Task: estimate the DFT-HSE06 result for ordered SnSe1.5S0.5 [C2, no. 5] (remark: doubtful: it includes the strain energy of another functional's geometry).
Answer: energy of mixing from SnSe2 and SnS2 in the I-42d structure 1.563 meV/atom

Q: What does HSE12s give for Sn2SeS3 [C2] (remark: doubtful: it includes the strain energy of another functional's geometry)?
A: The energy of mixing from SnSe2 and SnS2 in the I-42d structure is 1.763 meV/atom.